{"compound": "KYHfTiO6", "space_group": "F-43m", "system": "at 4 GPa", "method": "HSE06 hybrid DFT", "electron effective mass [electron masses]": 0.50}
{"compound": "chalcopyrite CuAlSe2", "space_group": "I-42d", "system": "+3% biaxial strain in the (100) plane", "method": "GLLB-SC", "electron effective mass [electron masses]": 0.15}
{"compound": "CaS₂", "space_group": "No. 205", "method": "OFR2", "electron effective mass [electron masses]": 1.50}
{"compound": "Zn₂SrO₃", "space_group": "No. 71", "method": "DFT (PBEsol)", "electron effective mass [electron masses]": 0.26}
{"compound": "Na₂H₂Te", "space_group": "No. 15", "method": "HSE06 hybrid DFT", "remark": "doubtful", "electron effective mass [electron masses]": 0.33}
{"compound": "PbSrCl₆", "space_group": "No. 166", "system": "at the lattice parameters of SrPtCl₆", "method": "DFT (PBEsol)", "electron effective mass [electron masses]": 0.18}
{"compound": "Kr", "space_group": "Fm-3m", "system": "at 6 GPa", "method": "rVV10", "electron effective mass [electron masses]": 0.34, "measured": "Kr (solid, Fm-3m) at ambient pressure: electron mass 0.5 m_e (from Wannier series of methyl iodide impurity, impurity absorption spectra)"}
{"compound": "As₂S₃", "space_group": "No. 2", "method": "rev-vdW-DF2", "electron effective mass [electron masses]": 0.61}